First-principles data

## amorphous SiO2 with 4.1 OH per nm², reaction O-H* + benzaldehyde → O-(benzaldehyde·H)*, 1.45 nm² cell
r2SCAN+rVV10 results
remark: one patch of a glass that a learned potential made; the slab has a lower form
Bader net atomic charge of the reacting H at the saddle point: 0.64 e
Bader net atomic charge of the reacting C at the saddle point: 0.79 e